formula; space group; functional; result
BaMg2PtSi; #107; r2SCAN meta-GGA; "imaginary part of the interband dielectric function at 0.5 eV 13; imaginary part of the interband dielectric function at 0.75 eV 16; imaginary part of the interband dielectric function at 1 eV 16; imaginary part of the interband dielectric function at 1.25 eV 17; imaginary part of the interband dielectric function at 1.5 eV 23; imaginary part of the interband dielectric function at 2 eV 19"
SrZnAl; #64; r2SCAN meta-GGA; "imaginary part of the interband dielectric function at 3 eV 11; imaginary part of the interband dielectric function at 5 eV 4.1"
V6CrGe; #38; r2SCAN meta-GGA; "imaginary part of the interband dielectric function at 3 eV 25; imaginary part of the interband dielectric function at 5 eV 9.7"
Sr2Ir5Si4; #69; r2SCAN meta-GGA; "imaginary part of the interband dielectric function at 3 eV 8.7; imaginary part of the interband dielectric function at 5 eV 6.2"
CaScAs; #139; r2SCAN meta-GGA; "imaginary part of the interband dielectric function at 3 eV 10; imaginary part of the interband dielectric function at 5 eV 8.8"
Sc2RhPdGa4; #38; r2SCAN meta-GGA; "imaginary part of the interband dielectric function at 3 eV 13; imaginary part of the interband dielectric function at 5 eV 8.7"
ScFeGa; #74; r2SCAN meta-GGA; "imaginary part of the interband dielectric function at 0.5 eV 52; imaginary part of the interband dielectric function at 0.75 eV 45; imaginary part of the interband dielectric function at 1 eV 37; imaginary part of the interband dielectric function at 1.25 eV 24; imaginary part of the interband dielectric function at 1.5 eV 22; imaginary part of the interband dielectric function at 2 eV 16"
ZrTaNb14; #65; r2SCAN meta-GGA; "imaginary part of the interband dielectric function at 3 eV 18; imaginary part of the interband dielectric function at 5 eV 20"